Calculated properties

According to scattering in proportion to the density of states in r2SCAN, NiCs2As2 in No. 63 (temperature: 600, doping: 20) has a Seebeck coefficient at 600 K and an electron concentration of 10²⁰ cm⁻³ with a scattering rate proportional to the density of states of -233 uV/K and a thermopower at p = 10²⁰ cm⁻³ and T = 600 K with a scattering rate proportional to the density of states of 348 uV/K.